{"formula": "aqueous-phase complexation reaction TaO(OH)3(H2O)2 + NCS⁻ + H⁺ ⇌ Ta(NCS)(OH)4(H2O) + H2O", "case": "ligand, in any protonation state: thiocyanate", "xc": "ωB97M-V/SMD//B3LYP-D4 with no outer waters and a literature proton hydration energy", "remark": "not checked against measurements, and ωB97M-V/SMD's mean absolute error on binding constants is 8.1 log units", "log K at 25 °C": 6.2, "standard molar Gibbs energy of reaction at 25 °C [kJ/mol]": -35.4}